tetragonal FePt2Ni (100) surface (I-4m2), 5.6-Å-thick slab by DFT (r2SCAN) => surface energy 2.3 J/m²
Heusler YAu2In (110) surface (Fm-3m), 9.7-Å-thick slab by v2-sregTM => work function 3.9 eV
NiAs-type TiS by r2SCAN+rVV10 => density of states within about 0.4 eV of the Fermi level 0.589 states/eV per atom
monoclinic Ag3Cd2HgP3S12 (C2) by PET-MAD-S 1.6 (machine-learned potential) => shear modulus (Hill average) 9.75 GPa, Young's modulus (Hill average) 26.63 GPa, highest zone-centre vibration of the computed cell 534.5 cm⁻¹, energy of mixing from AgHgPS4 and AgCdPS4 in the I-4 structure -0.170 meV/atom, Poisson's ratio (Hill average) 0.365, longitudinal speed of sound in a polycrystal 3.412 km/s